DFT results

Calculations on a short-circuited TiB2(0001)/Hf0.5Zr0.5O2(001)/TiB2(0001) capacitor with a polar Pca2_1 film and Ti-terminated electrodes (8 cation planes thick, ordered alloy, AlB2-type TiB2 strained to fit the film, abrupt single-domain model, polarization counted from cubic fluorite, polarized from bottom to top, with one O moved from the film's outermost layer into the electrode at the bottom interface, one per 79 Å², neutral cell) with PBEsol on r2SCAN+rVV10 geometries (remark: the same calculation in r2SCAN+rVV10 missed its lab check; includes a change in the film far from the defect) yield an energy to transfer that O atom into the electrode of 7.19 eV.

With LDA on r2SCAN+rVV10 geometries, we obtain for an orthorhombic (Pca2_1) ZrO2(001) ferroelectric capacitor with Ru(0001) electrodes at zero bias (8 cation planes thick, hcp Ru strained to fit the film, abrupt single-domain model, polarization counted from cubic fluorite, polarized from bottom to top, with one O moved from the film's outermost layer into the electrode at the bottom interface, one per 80 Å², neutral cell) (remark: the same calculation in r2SCAN+rVV10 missed its lab check; the electrode is strained by up to 5.5%) an energy to transfer that O atom into the electrode of 3.71 eV.